Simulation summary

| Formula | System | Functional | Remark | Kinematic threshold energy Eth of incident Xe ions for any lasting lattice damage [eV] | Minimum electron kinetic energy to reach the recoil threshold for any residual lattice damage [keV] |
|---|---|---|---|---|---|
| InGaAs2 | lattice Ga atom given an initial recoil energy, CuAu-ordered zinc blende structure, bonded to 4 As, 144-atom cell at 0 K, kicked along [0.79 -1 -0.08], 30° from pointing at a bonded neighbour, on a line that passes 0.6 Å from the Ga atom 4.1 Å ahead | r2SCAN molecular dynamics | not checked against measurements; from the kinematics of one head-on collision with a free atom | 13.8 | 306 |